{"compound": "C4Hf18N17Sr", "space_group": "C2/m, monoclinic", "method": "r²SCAN", "shear modulus [GPa]": 96, "Young's modulus [GPa]": 242}
{"compound": "Co3GaSc2", "space_group": "R-3m, rhombohedral", "system": "(0001) facet", "method": "RPBE", "remark": "on (0001)", "barrier to splitting gaseous N2 in RPBE [eV]": 0.00}
{"compound": "PtRuSn2", "space_group": "P-3m1, trigonal", "method": "r²SCAN", "net moment [μB per atom]": 0.00}
{"compound": "Ag2AlGaTe4", "space_group": "I-4, tetragonal", "method": "G0W0 with spin-orbit coupling", "calculated band gap [eV]": 1.60}